Simulation summary

1. chlorine transfer from adsorbed SiCl3N(C(CH3)(NCH3))(CH3) to the Ni-terminated δ-Ni2Si(100) surface (b < a < c cell) leaving adsorbed SiCl2N(C(CH3)(NCH3))(CH3): rev-vdW-DF2 (remark: not checked against measurements; a lower, chelated state may have been missed) ΔEr (each adsorbed species calculated separately) -1.43 eV
2. the reaction SiCl2F* → SiCl2* + F* on Si-terminated TaSi2(10-12): optB88-vdW//rev-vdW-DF2 (remark: not checked against measurements) ΔEr (each adsorbed species calculated separately) 0.26 eV
3. clean (110) surface of tungsten, reaction Ta(NMe2)5 → Ta(NMe2)4* + NMe2* (Ta(NMe2)5 = pentakis(dimethylamido)tantalum) at a full inhibitor layer of (dimethylamino)trimethylsilane (bound by SiMe3(NMe2) → SiC5H14N* + ½ H2; 2.0 per nm²), 1.48 nm² cell: optB88-vdW//r2SCAN+rVV10 (remark: not checked against measurements; a product has no bond to the surface, and might desorb; the inhibitors move aside, over an unknown barrier) energy of the adsorbed products relative to the separated reactants 0.36 eV
4. the reaction CH3CH2CH2* → CH3CHCH2* + H* on Ni/Si-terminated NiSi(111): optB88-vdW//rev-vdW-DF2 (remark: not checked against measurements) ΔEr (each adsorbed species calculated separately) -0.19 eV
5. NCCN(ads) → 2 CN(ads) on Mo(321): optB88-vdW//rev-vdW-DF2 (remark: not checked against measurements) ΔEr (each adsorbed species calculated separately) -1.33 eV
6. Langmuir–Hinshelwood step H2* + Cl* → HCl* + H* on Si-terminated tetragonal WSi2(112): RPBE//rev-vdW-DF2 (remark: not checked against measurements) ΔEr (each adsorbed species calculated separately) 0.77 eV
7. monoclinic ZrO2(-111) with a bridging hydroxyl coverage of 4.5 OH/nm², reaction O-H* + SiH(NMe2)3 → O-SiH(NMe2)2* + HNMe2 (first ligand exchange), 1.33 nm² cell: ωB97M-V//r2SCAN+rVV10 (remark: not checked against measurements) overall reaction energy, from separated reactants to separated products -0.70 eV, reaction energy at the most stable site found, from separated reactants to separated products -1.70 eV, reaction energy ΔE, separated reactants → adsorbed products (before desorption) -1.31 eV, E_des (product) 0.61 eV
8. Al3Sc(111), Al/Sc-terminated: cyclo[CH2CH2CH2CHCH]* → cyclo[CH2CH2CHCHCH]* + H*: r2SCAN+rVV10//rev-vdW-DF2 (remark: not checked against measurements) ΔEr (each adsorbed species calculated separately) 0.22 eV
9. TiHCl3* → TiCl3* + H* on the Al-terminated Al3Ti(110) surface: rev-vdW-DF2 (remark: this method puts whole depositions too far uphill) ΔEr (each adsorbed species calculated separately) 0.40 eV
10. bare TiN(100), reaction Hf(NO3)4 → HfN3O9* + NO3* (in which further bonds part too), 1.16 nm² cell: RPBE//r2SCAN+rVV10 (remark: not checked against measurements; other bonds change too) energy of the adsorbed products relative to the separated reactants -4.71 eV
11. elementary step CH3CH(CH3)CH3* + * → CH3C(CH3)CH3* + H* on Ru(10-11): r2SCAN+rVV10//rev-vdW-DF2 (remark: not checked against measurements) ΔEr (each adsorbed species calculated separately) -0.24 eV
12. amorphous Nb2O5 network, reaction Nb-O + H2O → Nb-OH + H-O of one molecule with one Nb-O bond, lowest found in a search over such bonds: PBE0-D3(BJ) on r2SCAN+rVV10 geometries (remark: the same calculation in r2SCAN+rVV10 missed its lab check on reaction energies; a learned potential made the glass; the search is unsure in glasses with a metal; the attacked bond doesn't fully break) ΔE_rxn (vs. free molecule + empty glass, negative = favourable) -1.32 eV